interstitial B at the coincidence interface of tetragonal WSi2(110) with Ti-terminated TiN(111), one solute atom per 0.71 nm², matched at 4:9 surface cells, rotated by 0.2°, TiN strained by 1.2% and 0.4% by r2SCAN (remark: not checked against measurements; an idealized interface, with no sites tried inside the TiN; the conductor would break within itself first) -> free-surface segregation energy (interstitial, bulk WSi$_2$ reference, solute on the WSi$_2$ fracture face, negative = binding) -2.46 eV